DFT results

At the scalar-relativistic ωB97M-V level, an isolated system of one neutral beryllium atom and one neutral phosphorus atom (lowest state identified, atoms colliding head-on, vs. initial relative kinetic energy) (remark: not checked against measurements) shows a distance of closest approach (at 1 eV) of 1.505 Å, a distance of closest approach (at 3 eV) of 1.403 Å, a distance of closest approach (at 10 eV) of 1.189 Å, a distance of closest approach (at 30 eV) of 0.919 Å, a distance of closest approach (at 100 eV) of 0.627 Å and a distance of closest approach (at 300 eV) of 0.4289 Å. According to transition-state theory on r2SCAN+rVV10, MoCl5 adsorbed on a full inhibitor layer of acetic acid (bound by AcOH → C2H3O2* + ½ H2; 6.7 per nm²), less one molecule per cell, on bare Cu(111) (1.48 nm² cell) (remark: not checked against measurements; it binds more strongly between the inhibitors; the adsorbed precursor is ionized, so this holds only at about one per cell; with estimated vibrations) has a Arrhenius activation energy of molecular desorption (400 °C) of 1.40 eV, a log10 of the prefactor of molecular desorption in s⁻¹ (400 °C) of 16.8, a log10 of the rate constant of molecular desorption in s⁻¹ (250 °C) of 3.3, a log10 of the rate constant of molecular desorption in s⁻¹ (400 °C) of 6.4 and a log10 of the rate constant of molecular desorption in s⁻¹ (550 °C) of 8.3. At the LAK + defect scattering theory level, off-center O on Rh's site in Rh2Si (No. 62) (Rh site, Wyckoff 4c, nearest neighbor Si, dNN = 2.47 Å) (remark: not checked against measurements; another form has nearly the same energy) shows a residual resistivity in the dilute limit (averaged over directions) of 48.8 μΩ cm per at.%. According to a collision-limit estimate on ωB97M-V//PBE0-D3(BJ) with Lindemann falloff, the gas-phase reaction CH3CH(CH3)NCHCHNH → CH3CHCH3 + NHCHCHN (remark: not checked against measurements) has a log10 of an upper bound on the rate constant in s⁻¹ (300 °C, in 100 Pa of N2) of -8.8. According to LAK on r2SCAN geometries, a Zn atom (bonded to 4 O; 3.44 Å from the defect) at an O vacancy (charge 0; the missing O was bonded to 2 In and 2 Zn; nearest metals In at 2.0 Å, Zn at 2.0 Å, Zn at 2.1 Å, In at 2.4 Å and Zn at 3.4 Å) in a-InZnO (In:Zn = 1:2) (remark: such values missed their lab check; a learned potential made the glass; it may ionize in a larger cell) has a quadrupole coupling C_Q of ⁶⁷Zn of 17.1 MHz. At the r2SCAN+rVV10 level, CF3 on freestanding 1L-MoS2 (undissociated, 0.72 molecules/nm²) shows a deformation energy of the surface of 0.00 eV, a deformation energy of the adsorbate of 0.00 eV, an interaction energy of the deformed adsorbate and surface of -0.25 eV, a nonlocal dispersion term of the adsorption energy of -0.16 eV, a zero-point energy change on adsorption of 0.01 eV and a highest harmonic wavenumber of the adsorbate of 1219 cm-1. At the optB88-vdW//rev-vdW-DF2 level, the reaction O2* → 2 O* on Ru(0001) precovered with 2.9 tmm per nm² (1.02 nm² cell, tmm: trimethylenemethane) (remark: the same calculation in rev-vdW-DF2 missed its lab check on clean surfaces' barriers; no saddle, as the path falls straight to the products; the top lies below the separated reactants or products) shows an energy of the proposed path's top above the separately adsorbed products of 3.41 eV. At the PBEsol on r2SCAN geometries level, Sc on Al's site at the inversion domain boundary of the type IDB* on (10-10) in AlN (No. 186) (net charge 0 e) (remark: not checked against measurements) shows a segregation energy (on the site nearest the fault plane, negative if bound) of -0.084 eV. According to ωB97X-D3(BJ), gaseous SO2Br (name: bromodioxosulfur) has a S-O distance (center to ligand) of 1.433 Å, a S-Br distance of 2.269 Å, a Br-S-O angle of 108 degrees and a O-S-O angle of 122 degrees. At the r2SCAN level, the Σ13 (320)[001] symmetric tilt grain boundary in rutile TiO2 (remark: not checked against measurements; may depend on the cell's size) shows a grain boundary energy of 1.063 J/m² and an excess volume per area of 0.73 Å. According to HSE06 on r2SCAN geometries (VASP), Al on Si's site at the extrinsic stacking fault on (111) in Si (Fd-3m) (charge -1, relative to its site in the bulk) (remark: not checked against measurements) has a site energy (1.2 Å from the fault's middle, in cubic stacking) of -0.023 eV, a site energy (2.0 Å from the fault's middle, in hexagonal stacking) of -0.028 eV and a site energy (4.3 Å from the fault's middle, in hexagonal stacking) of -0.030 eV. At the HISS level, O-site vacancy in amorphous quaternary In–Ga–Zn–O, In:Ga:Zn = 3:1:2 (168-atom model no. 4, EF = E_CBM, chemical potential from ½O2) (remark: a learned potential made the glass; not checked against measurements; corrected for the glass's own relaxation) shows a lowest formation energy plus long-range migration barrier (charge +2) of 4.04 eV. At the r2SCAN level, a free-standing 1.26 nm thick (10-10) film of WC (P-6m2) (10 atomic layers, unlike faces with the top one C-terminated, 300 K, current along [1-210]) (remark: not checked against measurements; magnetic here, unlike the bulk, perhaps spuriously; functionals differ widely on its moments; another spin state competes) shows a ballistic conductance per width of 11.1 G₀/nm, a ballistic conductance per cross-sectional area of 0.679 ×10¹⁵ S/m², a ratio to the bulk's ballistic conductance per area of 2.57, a ratio to the bulk's conductivity (at the same constant relaxation time) of 2.89 and a share of the ballistic conductance in the majority spin channel of 47 %. At the HISS level, copper substituting for hafnium (CuHf) in HfZrO4 (No. 7) (total spin moment of 4 μB in the +1 charge state and 3 μB in the 0 charge state) (remark: one charge is never the lowest (negative U); the same atoms are lower as another defect; the spin is unsure; the host itself traps this carrier about as well; this method missed its lab check) shows a transition level above valence band (+1/0) of 1.05 eV and a transition level below conduction band (+1/0) of 5.45 eV. At the r2SCAN+rVV10 level, the Ru/o-Hf0.5Zr0.5O2/Ru stack in short circuit ((111)-oriented Pca2_1 film, (0001)-oriented metal) (6 cation planes thick, ordered alloy, hcp Ru strained to fit the film, abrupt single-domain model, polarization counted from cubic fluorite, with Nb in place of all the outermost cations and 1/2 O added for each outermost cation at its top interface, polarized away from the top interface, at the interface that the polarization points toward) (remark: not checked against measurements) shows an areal density of contacts from the film's Hf to the electrode's Ru of 13.3 per nm², a shortest length of contacts from the film's Hf to the electrode's Ru of 2.97 Å and a mean length of contacts from the film's Hf to the electrode's Ru of 3.28 Å. According to rev-vdW-DF2//r2SCAN+rVV10, the reaction O-H* + Ru(tmm)(CO)3 → O-Ru(CO)3(tmm·H)* (Ru(tmm)(CO)3 = tricarbonyl(trimethylenemethane)ruthenium) at a full inhibitor layer of acetic acid (bound by AcOH + OH* → C2H3O2* + H2O; 5.6 per nm²), less one molecule per cell, on Cu2O(100) with 5.6 bridging OH per nm² (a model of copper's native oxide) (1.43 nm² cell) (remark: not checked against measurements; other bonds change too) has a transition-state energy (relative to the separated reactants) of 1.45 eV, an activation barrier (from the adsorbed state) of 2.01 eV, a shift of the transition-state energy by the inhibitor (inhibited less uninhibited surface, each at its best site) of 1.05 eV and a reaction energy (from the separated reactants to the adsorbed products) of 1.12 eV. At the HSE06 ΔSCF on r2SCAN geometries level, an O atom (neighbours Ga at 1.82 Å (which has 4 O), Ga at 1.88 Å (4 O), In at 2.22 Å (6 O); 1.54 Å from the defect) at an O vacancy holding one H (charge +1; as H on metal; the missing O was bonded to 2 Ga and 1 Zn; nearest metals Ga at 1.8 Å, Ga at 2.0 Å, Zn at 2.7 Å, Zn at 2.9 Å and Zn at 3.2 Å) in a-InGaZnO4 (cooling rate 3 K/ps) (remark: not checked against measurements; a learned potential made the glass; without the cell's charged background, about 0.2 eV higher per unit of positive charge) shows a core-level O 1s binding-energy shift (relative to its element's mean in the defect-free film) of 0.62 eV. At the r2SCAN+rVV10 level, H2S/GaN(10-10), clean surface (coverage 1.01 per nm², reacted: split into SH (on Ga) and H (on N), 1 S-H bond opened) (remark: not checked against measurements) shows a reactive adsorption energy from the gas (negative if exothermic) of -2.77 eV. According to r2SCAN with HSE06 band edges, chromium substituting for lithium (CrLi) in trigonal LiNbO3 (remark: a further charge may be stable; this method missed its lab check) has a highest stable charge of 5 e and a lowest stable charge of 0.00 e. According to rev-vdW-DF2, the reaction Ti(N(CH3)2)3(Cp)* → Ti(CH3NCH2)(N(CH3)2)2(Cp)* + H* on Si-terminated TiSi(210) (axes b < c < a) (remark: this method missed its lab check) has an activation barrier from the adsorbed reactant of 0.77 eV and an energy of the transition state relative to the gas-phase reactant of -0.41 eV. At the spin-polarized r2SCAN+rVV10 on geometries relaxed without spin level, a short-circuited TiN(111)/Hf0.5Zr0.5O2(001)/TiN(111) capacitor with a polar Pca2_1 film and Ti-terminated electrodes (8 cation planes thick, ordered alloy, rock-salt TiN strained to fit the film, abrupt single-domain model, polarization counted from cubic fluorite, with 1 O added for each outermost cation at its top interface, polarized away from the top interface) (remark: the same calculation in HSE06 missed its lab check; the film became distorted at an interface) shows an electron barrier (interface that the polarization points away from) of 1.46 eV, an electron barrier (interface that the polarization points toward) of 0.44 eV, a hole barrier (interface that the polarization points away from) of 3.10 eV and a hole barrier (interface that the polarization points toward) of 4.11 eV. At the HSE06 on r2SCAN geometries level, a Ga atom (bonded to 5 O at 1.84 to 2.09 Å) in amorphous mixed oxide of indium, gallium and zinc in the atomic proportions 1:3:2 (pristine structure from quench run 7) (remark: such values missed their lab check; a learned potential made the glass; the sign means little, as η is near 1) shows a quadrupole coupling C_Q of ⁷¹Ga of 17.1 MHz. According to PBE0-D3(BJ)//ωB97X-D3(BJ), the dissociative attachment process e + CF3OCHF2 → F + CHF2OCF2⁻ in the gas phase (parent molecule: difluoromethyl trifluoromethyl ether) (remark: not checked against measurements) has a thermochemical threshold energy at 0 K of 3.42 eV. At the rev-vdW-DF2 level, the band of the O-H stretch of OH bonded to Si (the higher in wavenumber of 2 such; 2 modes per cell) at the reacting site after the step Hf-O-H* + HfCl4 → Hf-O-HfCl3* + HCl (earlier: HfCl4 binds at O-H and loses Cl as HCl, then H2O replaces the grafted group's Cl with OH, releasing HCl (three times)) on SiO2(101) (α-cristobalite, 4.9 single silanols/nm²) (cell area 1.6 nm²) (remark: the product may have lower forms) shows a mean length of the stretching bonds of 0.974 Å.